Computed values

Task: estimate the r²SCAN+rVV10 result for a surface Al atom (bonded to 3 O, and to O of the adsorbate; 0.3 Å above the adsorbate-free surface's top heavy atom) beside intact adsorbed Si(OEt)4 on bare α-Al2O3 (0001) substrate (0.73 nm⁻² coverage).
Answer: internuclear distance of the aluminum-oxygen bond 1.72 angstrom and substrate–adsorbate bond distance d(Al–O) 1.91 angstrom